Simulation summary

At the r²SCAN on r²SCAN+rVV10 geometries level, a surface Ru atom (bonded to H and 9 Ru, and to C of the adsorbate; 0.1 Å above the adsorbate-free surface's top heavy atom) beside reacted MeCHO (split into C2H3O (on Ru) and H (on Ru)) on clean Ru(0001) surface (coverage = 0.99/nm2) (remark: other products may be lower) shows a ground-state q_Bader(Ru) of 0.14 e and a final-state partial charge on Ru from Bader analysis, including the charge of the core hole of -0.18 e.
According to r²SCAN on r²SCAN+rVV10 geometries, a surface Ru atom (bonded to H, 6 Al and 4 Ru; level with the adsorbate-free surface's top heavy atom) beside intact adsorbed SiH3(NiPr2) on bare RuAl(110) (coverage 1.00 per nm²) (remark: at best metastable, as a reacted form is lower) has a ground-state q_Bader(Ru) of -1.72 e and a final-state partial charge on Ru from Bader analysis, including the charge of the core hole of -1.54 e.